DFT results

1. monoclinic Sr<sub>2</sub>SiO<sub>4</sub> (P2<sub>1</sub>/m, No. 11): r2SCAN hydrostatic pressure coefficient of the energy gap 107 meV/GPa, theoretical band-gap deformation potential dE_g/d ln V -6.80 eV, theoretical logarithmic volume derivative of the minimum direct bandgap -7.16 eV, bulk modulus 63.8 GPa
2. orthorhombic GeVF<sub>4</sub> (Pmn2<sub>1</sub>, No. 31): r2SCAN+U hydrostatic pressure coefficient of the energy gap 30.8 meV/GPa, theoretical band-gap deformation potential dE_g/d ln V -1.25 eV, theoretical logarithmic volume derivative of the minimum direct bandgap -1.04 eV, d ln μ/d ln V of the magnetic moment μ 0.01, bulk modulus 40.4 GPa
3. tetragonal Sr<sub>2</sub>FeO<sub>3</sub>Cl (P4/nmm, No. 129): r2SCAN+U hydrostatic pressure coefficient of the energy gap -2.5 meV/GPa, theoretical band-gap deformation potential dE_g/d ln V 0.17 eV, theoretical logarithmic volume derivative of the minimum direct bandgap -0.01 eV, d ln μ/d ln V of the magnetic moment μ 0.06, bulk modulus 68.3 GPa
4. rhombohedral CaY<sub>2</sub>HfO<sub>6</sub> (R3, No. 146): r2SCAN hydrostatic pressure coefficient of the energy gap 13.6 meV/GPa, theoretical band-gap deformation potential dE_g/d ln V -1.87 eV, theoretical logarithmic volume derivative of the minimum direct bandgap -1.38 eV, bulk modulus 138 GPa
5. tetragonal SrCrSi<sub>4</sub>O<sub>10</sub> (P4/ncc, No. 130): r2SCAN+U hydrostatic pressure coefficient of the energy gap -14.2 meV/GPa, theoretical band-gap deformation potential dE_g/d ln V 1.31 eV, theoretical logarithmic volume derivative of the minimum direct bandgap 1.31 eV, d ln μ/d ln V of the magnetic moment μ 0.05, bulk modulus 92.2 GPa
6. trigonal FeAlF<sub>6</sub> (P-31c, No. 163): r2SCAN+U hydrostatic pressure coefficient of the energy gap -23.0 meV/GPa, theoretical band-gap deformation potential dE_g/d ln V 1.31 eV, theoretical logarithmic volume derivative of the minimum direct bandgap 1.32 eV, d ln μ/d ln V of the magnetic moment μ 0.00, bulk modulus 57.1 GPa
7. hexagonal Rb<sub>2</sub>Si<sub>4</sub>O<sub>9</sub> (P6<sub>3</sub>/m, No. 176): r2SCAN hydrostatic pressure coefficient of the energy gap 71.8 meV/GPa, theoretical band-gap deformation potential dE_g/d ln V -7.05 eV, theoretical logarithmic volume derivative of the minimum direct bandgap -6.54 eV, bulk modulus 98.2 GPa
8. orthorhombic SrNiF<sub>4</sub> (Cmc2<sub>1</sub>, No. 36): r2SCAN+U hydrostatic pressure coefficient of the energy gap -7.4 meV/GPa, theoretical band-gap deformation potential dE_g/d ln V 0.54 eV, theoretical logarithmic volume derivative of the minimum direct bandgap 0.54 eV, d ln μ/d ln V of the magnetic moment μ 0.02, bulk modulus 72.7 GPa
9. orthorhombic Pd<sub>2</sub>GeO<sub>6</sub> (Pnnm, No. 58): r2SCAN hydrostatic pressure coefficient of the energy gap 21.3 meV/GPa, theoretical band-gap deformation potential dE_g/d ln V -3.54 eV, theoretical logarithmic volume derivative of the minimum direct bandgap -4.02 eV, bulk modulus 167 GPa
10. orthorhombic InGa<sub>2</sub>N<sub>3</sub> (Cmc2<sub>1</sub>, No. 36): r2SCAN hydrostatic pressure coefficient of the energy gap 29.7 meV/GPa, theoretical band-gap deformation potential dE_g/d ln V -5.25 eV, theoretical logarithmic volume derivative of the minimum direct bandgap -5.25 eV, bulk modulus 176 GPa
11. tetragonal Na<sub>2</sub>Mn<sub>2</sub>O<sub>3</sub> (P4<sub>3</sub>2<sub>1</sub>2, No. 96): r2SCAN+U hydrostatic pressure coefficient of the energy gap 13.5 meV/GPa, theoretical band-gap deformation potential dE_g/d ln V -0.99 eV, theoretical logarithmic volume derivative of the minimum direct bandgap -1.67 eV, d ln μ/d ln V of the magnetic moment μ 0.13, bulk modulus 73.2 GPa
12. X2-Y<sub>2</sub>SiO<sub>5</sub> (C2/c, No. 15): r2SCAN hydrostatic pressure coefficient of the energy gap 55.5 meV/GPa, theoretical band-gap deformation potential dE_g/d ln V -5.36 eV, theoretical logarithmic volume derivative of the minimum direct bandgap -5.46 eV, bulk modulus 96.5 GPa; vs experiment: bulk modulus = 108 GPa (X2, ceramic)
13. triclinic K<sub>3</sub>Gd(C<sub>2</sub>O<sub>4</sub>)<sub>3</sub>·3H<sub>2</sub>O (P-1, No. 2): r2SCAN+rVV10 hydrostatic pressure coefficient of the energy gap -27.6 meV/GPa, theoretical band-gap deformation potential dE_g/d ln V 0.84 eV, theoretical logarithmic volume derivative of the minimum direct bandgap 0.85 eV, d ln μ/d ln V of the magnetic moment μ 0.00, bulk modulus 30.6 GPa
14. La2AgF8 (C2/m): r2SCAN hydrostatic pressure coefficient of the energy gap 20.8 meV/GPa, theoretical band-gap deformation potential dE_g/d ln V -0.57 eV, theoretical logarithmic volume derivative of the minimum direct bandgap -0.17 eV, d ln μ/d ln V of the magnetic moment μ 0.03, bulk modulus 27.4 GPa
15. monoclinic Ni<sub>3</sub>PtO<sub>2</sub>(BO<sub>3</sub>)<sub>2</sub> (C2/m, No. 12): r2SCAN+U hydrostatic pressure coefficient of the energy gap 12.6 meV/GPa, theoretical band-gap deformation potential dE_g/d ln V -2.24 eV, theoretical logarithmic volume derivative of the minimum direct bandgap -2.46 eV, d ln μ/d ln V of the magnetic moment μ 0.03, bulk modulus 178 GPa
16. monoclinic Ag<sub>2</sub>Zn<sub>2</sub>TeO<sub>6</sub> (C2/m, No. 12): r2SCAN hydrostatic pressure coefficient of the energy gap 32.0 meV/GPa, theoretical band-gap deformation potential dE_g/d ln V -2.07 eV, theoretical logarithmic volume derivative of the minimum direct bandgap -1.36 eV, bulk modulus 64.7 GPa
17. orthorhombic Y<sub>3</sub>BS<sub>6</sub> (Cmc2<sub>1</sub>, No. 36): r2SCAN hydrostatic pressure coefficient of the energy gap -18.4 meV/GPa, theoretical band-gap deformation potential dE_g/d ln V 1.29 eV, theoretical logarithmic volume derivative of the minimum direct bandgap 1.32 eV, bulk modulus 70.2 GPa
18. Sr5Ru2N7 (P-1): r2SCAN hydrostatic pressure coefficient of the energy gap 0.4 meV/GPa, theoretical band-gap deformation potential dE_g/d ln V -0.03 eV, theoretical logarithmic volume derivative of the minimum direct bandgap 0.04 eV, d ln μ/d ln V of the magnetic moment μ 0.55, bulk modulus 74.1 GPa
19. orthorhombic AgNiF<sub>3</sub> (Cmcm, No. 63): r2SCAN+U hydrostatic pressure coefficient of the energy gap 5.7 meV/GPa, theoretical band-gap deformation potential dE_g/d ln V -0.50 eV, theoretical logarithmic volume derivative of the minimum direct bandgap -1.01 eV, d ln μ/d ln V of the magnetic moment μ 0.02, bulk modulus 87.9 GPa
20. B8 BeSe: r2SCAN hydrostatic pressure coefficient of the energy gap -9.0 meV/GPa, theoretical band-gap deformation potential dE_g/d ln V 0.83 eV, theoretical logarithmic volume derivative of the minimum direct bandgap -1.70 eV, bulk modulus 92.5 GPa; vs experiment: BeSe (zincblende, F-43m): bulk modulus = 92 GPa
21. monoclinic SrBiF<sub>7</sub> (P2<sub>1</sub>/m, No. 11): r2SCAN hydrostatic pressure coefficient of the energy gap 19.4 meV/GPa, theoretical band-gap deformation potential dE_g/d ln V -1.01 eV, theoretical logarithmic volume derivative of the minimum direct bandgap -1.01 eV, bulk modulus 51.7 GPa
22. monoclinic C<sub>6</sub>H<sub>8</sub>O<sub>4</sub>Zn (P2/c, No. 13): r2SCAN+rVV10 hydrostatic pressure coefficient of the energy gap -46.4 meV/GPa, theoretical band-gap deformation potential dE_g/d ln V 0.97 eV, theoretical logarithmic volume derivative of the minimum direct bandgap 1.09 eV, bulk modulus 20.9 GPa
23. monoclinic EuTiO<sub>3</sub>Cl (C2/m, No. 12): r2SCAN hydrostatic pressure coefficient of the energy gap 4.8 meV/GPa, theoretical band-gap deformation potential dE_g/d ln V -0.43 eV, theoretical logarithmic volume derivative of the minimum direct bandgap -0.43 eV, d ln μ/d ln V of the magnetic moment μ 0.11, bulk modulus 89.3 GPa
24. rhombohedral Cu<sub>3</sub>TaTe<sub>3</sub>Se (R3m, No. 160): r2SCAN+rVV10 hydrostatic pressure coefficient of the energy gap -38.2 meV/GPa, theoretical band-gap deformation potential dE_g/d ln V 1.49 eV, theoretical logarithmic volume derivative of the minimum direct bandgap 1.74 eV, bulk modulus 38.8 GPa